Calculated properties

We ran r2SCAN on r2SCAN+rVV10 geometries on reacted SiI4 (split into I3Si (on Hf and O) and I (on Hf)) on bare monoclinic HfO2(-111) (coverage 0.76 per nm²) (remark: other products may be lower) and found that its vacuum-level shift upon adsorption (vs. the adsorbate-free surface) is -0.03 eV. We ran HSE on a complex of P at the N position and Mn at the Ga position in wurtzite gallium mononitride [P6₃mc, hexagonal] (charge +2, spin 1, about C3v symmetry, nucleus: Ga with 3 N at 1.92 Å and 1 P at 2.27 Å, 3.7 Å from the atom with the most spin, mean of 3 alike) and found that its ⁶⁹Ga quadrupole coupling constant is 21.5 MHz, its quadrupole asymmetry parameter is 0.15, its Voronoi atomic spin population ρ is 0.006 electrons, its Ns↑ − Ns↓ in the atom's PAW sphere is 0.001 electrons and its net p-electron spin within the atom's projector augmented-wave sphere is 0.005 electrons.